Simulation summary

aqueous cleavage of the Si-As bond of Si(OH)3-AsH2 (a cluster model of arsenic-doped silicon) by HF2⁻, 3 additional explicit H₂O, etchant at 1 mol L⁻¹, associative reaction path by ωB97M-V/C-PCM//B3LYP-D4 (remark: this method missed its lab check; in ωB97M-V/SMD it lies below a neighboring minimum, so is no barrier from that side) -> Gibbs energy at 25 °C of the second transition state, where the silicon–arsenic bond breaks, referenced to infinitely separated reactants 25.3 kJ/mol, Gibbs free energy of TS3 (H transfer) relative to the separated reactants at 25 °C 3.5 kJ/mol